Simulation summary

crystal	case	functional	remark	result
Si-site As at the (131) twin boundary in the C54 phase of TiSi₂	one solute atom per 0.73 nm², substituted for Si lying 0.5 Å from the boundary plane, a and c taken as the shortest and longest axes	DFT (r2SCAN)	not checked against measurements	ΔE_seg from a substitutional site in bulk TiSi₂ (negative = attractive) 0.06 eV
S substituting for Si at the coincidence interface of C54 TiSi2(001) with Si-terminated 3C-SiC(111)	one solute atom per 0.59 nm², matched at 3:7 surface cells, rotated by 10.7°, SiC strained by 1.6% and 1%, with a the shortest axis and c the longest	DFT (r2SCAN)	not checked against measurements; an idealized interface, with no sites tried inside the SiC	minimum segregation energy over all sites, relative to a substitutional site in bulk TiSi₂ (negative if bound) -0.53 eV